First-principles data

Si(111) with one H bonded to every outermost Si atom, etch step (*Si)SiCl3 → *SiCl + SiCl2(g) (SiCl2 leaving; once the site has reacted with 2 HCl), 1.15 nm² supercell | r2SCAN+rVV10 (remark: this method missed its lab check on desorption) | reaction energy (to the separated products) 1.82 eV | desorption energy of the gaseous product 0.34 eV
decomposition of adsorbed Al(CH<sub>3</sub>CH(CH<sub>2</sub>)CH<sub>3</sub>)F<sub>2</sub> to adsorbed AlF<sub>2</sub> and CH<sub>3</sub>CH(CH<sub>2</sub>)CH<sub>3</sub> on aluminum-terminated RuAl(100) | rev-vdW-DF2 (remark: this method puts whole depositions too far uphill) | reaction energy (each species adsorbed separately) 0.78 eV
Ru(0001) with 8.9×10¹⁴ O/cm² on its terrace, etch step *RuO + *O → RuO2(g) (the Ru is an adatom, and takes O from the terrace), 1.01 nm² supercell | RPBE//r2SCAN+rVV10 (remark: not checked against measurements; a structure isn't fully relaxed; its electronic state is in doubt; the open-shell product is less sure) | reaction energy (to the separated products) 2.42 eV | desorption energy of the gaseous product 2.71 eV | desorption energy of the gaseous product (from its lowest adsorbed form found) 2.99 eV
bare (0001) face of cobalt, reaction BuSH → SBu* + H* (by S-H scission; BuSH = butanethiol), surface cell area 0.84 nm² | RPBE//r2SCAN+rVV10 (remark: not checked against measurements) | reaction energy (from the separated reactants to the adsorbed products) -1.07 eV
the reaction CH2CC* → CH2C* + C* on Al-terminated Al3Ti(110) | RPBE//rev-vdW-DF2 (remark: not checked against measurements) | reaction energy (each species adsorbed separately) 0.66 eV
P2O5-SiO2 glass with an atomic ratio Si:P of 8:1 (model composition Si<sub>32</sub>P<sub>4</sub>O<sub>74</sub>), reaction Si-O + HCl → Si-Cl + H-O of one molecule with one Si-O bond, scission of a representative 1.62 Å bond, with 4 O around the attacked silicon and 2 Si subtending 141° at the leaving oxygen | r2SCAN+rVV10 (remark: this method missed its lab check on reaction energies; the glass is a bond-switching model; other bonds change too) | reaction energy (from the free gas and the empty glass, negative if favourable) 1.01 eV
the reaction Al(CH3)ClF* → Al(CH3)F* + Cl* on Al/Rh-terminated RhAl(110) | RPBE//rev-vdW-DF2 (remark: this method puts whole depositions too far uphill) | reaction energy (each species adsorbed separately) -0.01 eV
native copper oxide modeled as Cu<sub>2</sub>O(100) with 5.6 bridging OH nm⁻², reaction C4H12NOSi* + H2O → C4H13NOSi + OH* at a full inhibitor layer of bis(dimethylamino)dimethylsilane (bound by SiMe2(NMe2)2 + H* → SiC4H12N* + C2H7N; 1.4 per nm²), surface cell area 1.43 nm² | HSE06-D3(BJ)//r2SCAN+rVV10 (remark: r2SCAN+rVV10 missed its lab check on layers' densities and losses) | reaction energy (from the separated reactants to the adsorbed products) 1.25 eV | reaction energy (from the separated reactants to the separated products) 1.03 eV | desorption energy of the gaseous product -0.22 eV
amorphous SiO<sub>2</sub> surface with an OH density of 4.1 nm⁻², reaction O-H* + (O)2SiHCl* → (O)3SiH* + HCl (later ligand exchange; following O-H* + SiHCl3 → O-SiHCl2* + HCl and then O-H* + O-SiHCl2* → (O)2SiHCl* + HCl; the grafted Si is bonded to two O of the surface), 1.45 nm² supercell | rev-vdW-DF2//r2SCAN+rVV10 (remark: not checked against measurements; one patch of a glass that a learned potential made) | reaction energy (to the separated products, at the best site found) 1.06 eV
reaction Mo(N(CH3)2)2* + O* → Mo(CH3NCH2)(N(CH3)2)* + OH* on Mo(321) | optB88-vdW//rev-vdW-DF2 (remark: this method puts whole depositions too far uphill) | reaction energy (each species adsorbed separately) -0.09 eV
the reaction Ni(CH2CHCH2)2* → Ni(CH2CHCH2)* + CH2CHCH2* on Si-terminated NiSi2(111) | rev-vdW-DF2 (remark: this method puts whole depositions too far uphill) | reaction energy (each species adsorbed separately) -0.58 eV
loss of one H atom from adsorbed CH<sub>3</sub>CCHCCH<sub>3</sub> to the Al/Sc-terminated Al<sub>3</sub>Sc(111) surface, leaving CH<sub>3</sub>CCHCCH<sub>2</sub>* and H* | optB88-vdW//rev-vdW-DF2 (remark: not checked against measurements) | reaction energy (each species adsorbed separately) 0.40 eV
reaction Ir(MeCp)* + O* → Ir(cyclo[C(CH2)CHCHCHCH])* + OH* on Ir(111) | rev-vdW-DF2 (remark: this method puts whole depositions too far uphill) | reaction energy (each species adsorbed separately) 0.37 eV
*WO<sub>2</sub>F<sub>2</sub> → *WOF<sub>2</sub> + *O over W(110) | optB88-vdW//rev-vdW-DF2 (remark: this method puts whole depositions too far uphill) | reaction energy (each species adsorbed separately) -0.56 eV
loss of one H atom from adsorbed CH<sub>3</sub>CHCH<sub>2</sub> to the Co/Si-terminated CoSi<sub>2</sub>(110) surface, leaving CH<sub>2</sub>CHCH<sub>2</sub>* and H* | r2SCAN+rVV10//rev-vdW-DF2 (remark: not checked against measurements) | reaction energy (each species adsorbed separately) 0.21 eV
reaction Ir(Me-amd)(CO)2* + H* → Ir(CO)2* + HMe-amd* on Si-terminated IrSi(011) (axes b < a < c), HMe-amd: N,N'-dimethylacetamidine, Me-amd: N,N'-dimethylacetamidinate | RPBE//rev-vdW-DF2 (remark: this method puts whole depositions too far uphill) | reaction energy (each species adsorbed separately) -1.16 eV
unpassivated clean GaN(11-20) surface, reaction Be (adatom) + Ga (top layer) → Be (top layer) + Ga (adatom) (an adatom's exchange into the top layer), 1.14 nm² supercell | HSE06-D3(BJ)//r2SCAN+rVV10 (remark: not checked against measurements) | reaction energy -1.87 eV
surface step CH<sub>2</sub>CC* + O* → CHCC* + OH* on the (111) face of nickel | RPBE//rev-vdW-DF2 (remark: not checked against measurements) | reaction energy (each species adsorbed separately) 0.50 eV
reaction Ti(CH3)* → Ti* + CH3* on Al-terminated γ-TiAl(110) | RPBE//rev-vdW-DF2 (remark: this method puts whole depositions too far uphill; may include the slab's own magnetism) | reaction energy (each species adsorbed separately) 0.56 eV
amorphous Si<sub>3</sub>N<sub>4</sub> with F and NH surface densities of 4.3 and 4.3 nm⁻², respectively, reaction F* + BuSH → SBu* + HF (BuSH = butanethiol), surface cell area 1.16 nm² | r2SCAN+rVV10 (remark: not checked against measurements; its edge-sharing tetrahedra may be unusually reactive; one patch of a glass that a learned potential made; the slab has a lower form) | reaction energy (from the separated reactants to the adsorbed products) 0.34 eV | reaction energy (from the separated reactants to the separated products) 0.79 eV | desorption energy of the gaseous product 0.45 eV
the reaction Ni(Cp)* + H* → Ni* + CpH* on Ni/Si-terminated NiSi(111) | r2SCAN+rVV10//rev-vdW-DF2 (remark: this method puts whole depositions too far uphill) | reaction energy (each species adsorbed separately) 0.08 eV
reaction Mo(NH2)(Cp)* → Mo(NH2)* + (Cp)* on Mo/N-terminated β-Mo2N(001) | optB88-vdW//rev-vdW-DF2 (remark: this method puts whole depositions too far uphill) | reaction energy (each species adsorbed separately) 0.82 eV
conversion of SiCH3* + H* to CH4* + Si* over δ-Ni2Si(100) with Ni termination (b the shortest axis, c the longest) | RPBE//rev-vdW-DF2 (remark: not checked against measurements; the surface itself rearranges) | reaction energy (each species adsorbed separately) 0.03 eV
reaction Ni(tmeda)Cl2* + Al(N(CH3)2)2* → Ni(tmeda)Cl* + Al(N(CH3)2)2Cl* on Al/Ni-terminated NiAl(110), tmeda: tetramethylethylenediamine | optB88-vdW//rev-vdW-DF2 (remark: this method puts whole depositions too far uphill) | reaction energy (each species adsorbed separately) -1.74 eV